Simulation summary

rev-vdW-DF2 run on amorphous Si3N4 at surface coverages of 4.3 nm⁻² for NH2 and 4.3 nm⁻² for NH, band of the bend of NH bonded to two Si (mixed with the rock of CH3 bonded to N; antisymmetric Si-N stretch of NH bonded to two Si; one mode per cell) at the reacting site after the step N-H* + Hf(NMe2)4 → N-Hf(NMe2)3* + HNMe2, A_cell = 1.2 nm² (remark: such values missed their lab check in r2SCAN+rVV10; one small patch, and a learned potential made the glass; the product may have lower forms) finished: vibrational frequency in the harmonic approximation = 1064 1/cm